At the r2SCAN level, Mg5Ag4Ge [P4/mmm, No. 123] shows a real part of the relative permittivity at 633 nm of -21 and an imaginary permittivity ε″ at 633 nm of 19.